Simulation summary

With r²SCAN, we obtain for tetragonal barium dioxide (I4/mmm) (uniaxial [100] strain of -2%) a mass per unit volume of 5.697 g cm⁻³, an avg. NN distance r<sub>NN</sub> of 1.892 Å, a d<sub>min</sub>(O–first shell) of 1.492 Å, a maximum first-shell O–neighbour separation r<sub>max</sub> of 1.492 Å and an average lateral strain of 0.607 %. Experiment gives unstrained BaO2 (tetragonal, I4/mmm) a density of 5.43 g/cm³.
Calculations on BaSr3Cu2O4Se2 (I4mm) with r²SCAN yield a mass per unit volume of 5.652 g cm⁻³, an avg. NN distance r<sub>NN</sub> of 2.406 Å, a lattice parameter a of 5.571 Å, a c-axis lattice parameter of 14.19 Å, a mean interatomic distance between barium and its 4 nearest neighbouring atoms of 2.726 Å and a mean interatomic distance between strontium and its 4 nearest neighbouring atoms of 2.584 Å.
Calculations on Mg1 Pb2 S2 Se2 Sn1 (P2/m) with r²SCAN yield a mass per unit volume of 6.372 g cm⁻³, an avg. NN distance r<sub>NN</sub> of 2.854 Å, a lattice parameter a of 7.154 Å, a lattice constant b of 4.156 Å, a c-axis lattice parameter of 7.211 Å and a β (conventional cell) of 108.6 °.
Calculations on Bi1 Sb1 Se3 (P2/m) with r2SCAN+D3(BJ) yield a mass per unit volume of 6.710 g cm⁻³, an avg. NN distance r<sub>NN</sub> of 2.838 Å, a lattice parameter a of 7.081 Å, a lattice constant b of 4.082 Å, a c-axis lattice parameter of 10.00 Å and a β (conventional cell) of 103.7 °.
Calculations on NaLaS2 (R-3m) with PBEsol yield a mass per unit volume of 3.783 g cm⁻³, an avg. NN distance r<sub>NN</sub> of 2.892 Å, a lattice parameter a of 4.187 Å, a c-axis lattice parameter of 19.60 Å and a mean bond length between the La site and its 6 nearest neighbours of 2.864 Å.
With r²SCAN, we obtain for Bi3 In4 O12 Sb1 (Pm) a mass per unit volume of 8.498 g cm⁻³, an avg. NN distance r<sub>NN</sub> of 2.142 Å, a lattice parameter a of 5.561 Å, a lattice constant b of 8.101 Å, a c-axis lattice parameter of 6.073 Å and a β (conventional cell) of 90.73 °.
Calculations on Co3 Nb1 S4 (P-43m) with r²SCAN (remark: not the ground state; doubtful: the cells may be in different spin or electronic states, so their differences needn't come from the stated change) yield a mass per unit volume of 4.285 g cm⁻³, an avg. NN distance r<sub>NN</sub> of 2.330 Å, a lattice parameter a of 5.363 Å and a mean bond length between the Nb site and its 4 nearest neighbours of 2.340 Å.
Calculations on sphalerite (zinc monosulfide) (biaxially strained by -0.8% in the (110) plane) with r²SCAN yield a mass per unit volume of 4.177 g cm⁻³, an avg. NN distance r<sub>NN</sub> of 2.323 Å, a d<sub>min</sub>(S–first shell) of 2.323 Å, a maximum first-shell S–neighbour separation r<sub>max</sub> of 2.329 Å and a (110) out-of-plane strain of 0.603 %. As measured, unstrained ZnS (sphalerite, F-43m) has a density of 4 g/cm³ (specific gravity).
With HSE06, we obtain for Br1 Mg1 S2 Sb1 (C2/m) a mass per unit volume of 4.027 g cm⁻³, an avg. NN distance r<sub>NN</sub> of 2.536 Å, a lattice parameter a of 12.80 Å, a lattice constant b of 3.826 Å, a c-axis lattice parameter of 9.772 Å and a β (conventional cell) of 91.61 °.
Calculations on Hf1 K2 Se2 Sn1 Te2 (P2/m) with r²SCAN yield a mass per unit volume of 5.176 g cm⁻³, an avg. NN distance r<sub>NN</sub> of 2.980 Å, a lattice parameter a of 7.632 Å, a lattice constant b of 4.179 Å, a c-axis lattice parameter of 8.197 Å and a β (conventional cell) of 104.7 °.
With r²SCAN, we obtain for Be2 Cd2 S1 Te3 (P-4m2) a mass per unit volume of 5.248 g cm⁻³, an avg. NN distance r<sub>NN</sub> of 2.523 Å, a lattice parameter a of 4.124 Å, a c-axis lattice parameter of 12.23 Å and a mean bond length between the Cd site and its 4 nearest neighbours of 2.781 Å.
Calculations on CaB2SnO6 (R-3c) with HSE06 yield a mass per unit volume of 4.126 g cm⁻³, an avg. NN distance r<sub>NN</sub> of 1.543 Å, a lattice parameter a of 4.844 Å, a c-axis lattice parameter of 32.84 Å and a mean bond length between the Sn site and its 6 nearest neighbours of 2.055 Å. Experimentally, CaB2SnO6 (nordenskiöldine, dolomite type, R-3) has a density of 4.2 g/cm³ (natural mineral).
With r2SCAN+rVV10, we obtain for B3 N2 P1 (Cmcm) a mass per unit volume of 2.253 g cm⁻³, an avg. NN distance r<sub>NN</sub> of 1.535 Å, a lattice parameter a of 8.234 Å, a lattice constant b of 4.746 Å, a c-axis lattice parameter of 6.896 Å and a mean interatomic distance between nitrogen and its 3 nearest neighbouring atoms of 1.479 Å.
With HSE06, we obtain for Cd1 Mg1 S2 Se1 Sn1 (Cm) a mass per unit volume of 5.052 g cm⁻³, an avg. NN distance r<sub>NN</sub> of 2.709 Å, a lattice parameter a of 20.65 Å, a lattice constant b of 3.934 Å, a c-axis lattice parameter of 6.832 Å and a β (conventional cell) of 109.3 °.
Calculations on Mo2 S5 Se1 Ti1 (P3m1) with r2SCAN+D3(BJ) yield a mass per unit volume of 4.762 g cm⁻³, an avg. NN distance r<sub>NN</sub> of 2.423 Å, a lattice parameter a of 3.242 Å, a c-axis lattice parameter of 18.35 Å and a mean bond length between the Ti site and its 6 nearest neighbours of 2.408 Å.
Calculations on B1 beryllium monosulfide with r²SCAN yield a mass per unit volume of 2.741 g cm⁻³, an avg. NN distance r<sub>NN</sub> of 2.317 Å, a lattice parameter a of 4.634 Å and a shortest Be–X distance (X any atom) of 2.317 Å. In experiments on BeS (cubic, F-43m), the density is 2.37 g/cm³ (theoretical density).
Calculations on Cu1 Sb3 Ta2 (P-4m2) with r²SCAN yield a mass per unit volume of 11.12 g cm⁻³, an avg. NN distance r<sub>NN</sub> of 2.791 Å, a lattice parameter a of 3.758 Å, a c-axis lattice parameter of 8.361 Å and a mean bond length between the Ta site and its 9 nearest neighbours of 2.875 Å.
Calculations on Br1 Cl3 I8 (P1) with r2SCAN+D3(BJ) yield a mass per unit volume of 4.108 g cm⁻³, an avg. NN distance r<sub>NN</sub> of 2.659 Å, a lattice parameter a of 7.225 Å, a lattice constant b of 7.302 Å, a c-axis lattice parameter of 9.587 Å and an average Br nearest-neighbor distance of 2.540 Å.
With r²SCAN, we obtain for In4AlPSb4 (R3m) a mass per unit volume of 5.202 g cm⁻³, an avg. NN distance r<sub>NN</sub> of 2.703 Å, a lattice parameter a of 4.490 Å, a c-axis lattice parameter of 55.08 Å and a mean bond length between the P site and its 4 nearest neighbours of 2.657 Å.
With r²SCAN, we obtain for zinc-blende AlAs (F-43m) (-1.5% uniaxial strain along [110]) a mass per unit volume of 3.727 g cm⁻³, an avg. NN distance r<sub>NN</sub> of 2.447 Å, a d<sub>min</sub>(As–first shell) of 2.447 Å, a maximum first-shell As–neighbour separation r<sub>max</sub> of 2.457 Å and an average lateral strain of 0.356 %. As measured, unstrained AlAs (F-43m) has a density of 3.72 g/cm³.
Calculations on Al1 Pd3 (Pm-3m) with r²SCAN yield a mass per unit volume of 9.908 g cm⁻³, an avg. NN distance r<sub>NN</sub> of 2.738 Å, a lattice parameter a of 3.872 Å and a mean bond length between the Al site and its 12 nearest neighbours of 2.738 Å.
Calculations on SrPdTe (F-43m) with r²SCAN yield a mass per unit volume of 6.537 g cm⁻³, an avg. NN distance r<sub>NN</sub> of 2.983 Å, a lattice parameter a of 6.888 Å and a mean bond length between the Sr site and its 4 nearest neighbours of 2.983 Å.
With r²SCAN, we obtain for B4 In1 Sb5 (Imm2) a mass per unit volume of 6.123 g cm⁻³, an avg. NN distance r<sub>NN</sub> of 2.340 Å, a lattice parameter a of 3.834 Å, a lattice constant b of 19.64 Å, a c-axis lattice parameter of 5.525 Å and a mean first-shell distance at the Sb site of 2.315 Å.
Calculations on In3GaP3Bi (Pmm2) with r²SCAN yield a mass per unit volume of 5.537 g cm⁻³, an avg. NN distance r<sub>NN</sub> of 2.528 Å, a lattice parameter a of 4.217 Å, a lattice constant b of 8.523 Å, a c-axis lattice parameter of 5.976 Å and a mean bond length between the Bi site and its 4 nearest neighbours of 2.826 Å.
Calculations on Pt1 S3 Se1 W1 (Cm) with r2SCAN+rVV10 yield a mass per unit volume of 7.722 g cm⁻³, an avg. NN distance r<sub>NN</sub> of 2.379 Å, a lattice parameter a of 12.98 Å, a lattice constant b of 3.377 Å, a c-axis lattice parameter of 6.042 Å and a β (conventional cell) of 115.8 °.
Calculations on Ca1 Ru1 Sn1 (P4/nmm) with r²SCAN yield a mass per unit volume of 6.064 g cm⁻³, an avg. NN distance r<sub>NN</sub> of 2.790 Å, a lattice parameter a of 4.554 Å, a c-axis lattice parameter of 6.862 Å and a mean bond length between the Ca site and its 10 nearest neighbours of 3.225 Å.
With r²SCAN, we obtain for C1 N3 Ru1 W3 (P-6m2) a mass per unit volume of 14.44 g cm⁻³, an avg. NN distance r<sub>NN</sub> of 2.171 Å, a lattice parameter a of 5.729 Å, a c-axis lattice parameter of 2.859 Å and a mean bond length between the Ru site and its 6 nearest neighbours of 2.231 Å.
Calculations on Al1 Y2 (I4/mcm) with r²SCAN yield a mass per unit volume of 4.006 g cm⁻³, an avg. NN distance r<sub>NN</sub> of 3.140 Å, a lattice parameter a of 7.310 Å, a c-axis lattice parameter of 6.354 Å and a mean bond length between the Al site and its 10 nearest neighbours of 3.148 Å. In the lab, Al1 Y2 (Pnma) shows a density of 4.344 g/cm³ (X-ray density).
With r2SCAN+D3(BJ), we obtain for Ga2 S1 Te4 (C2/m) a mass per unit volume of 5.434 g cm⁻³, an avg. NN distance r<sub>NN</sub> of 2.614 Å, a lattice parameter a of 13.30 Å, a lattice constant b of 4.018 Å, a c-axis lattice parameter of 9.596 Å and a β (conventional cell) of 125.6 °.
Calculations on C6 La2 Rh3 Y1 (C2) with r²SCAN yield a mass per unit volume of 7.129 g cm⁻³, an avg. NN distance r<sub>NN</sub> of 1.887 Å, a lattice parameter a of 8.834 Å, a lattice constant b of 6.638 Å, a c-axis lattice parameter of 5.975 Å and a β (conventional cell) of 96.38 °.
Calculations on W3Fe (Fm-3m) with r²SCAN (remark: not the ground state) yield a mass per unit volume of 16.84 g cm⁻³, an avg. NN distance r<sub>NN</sub> of 2.689 Å, a lattice parameter a of 6.210 Å and a mean bond length between the Fe site and its 8 nearest neighbours of 2.689 Å.
Calculations on Ag1 Au1 Pt2 (P2/m) with r²SCAN yield a mass per unit volume of 17.87 g cm⁻³, an avg. NN distance r<sub>NN</sub> of 2.804 Å, a lattice parameter a of 4.867 Å, a lattice constant b of 2.804 Å, a c-axis lattice parameter of 5.009 Å and a β (conventional cell) of 109.1 °.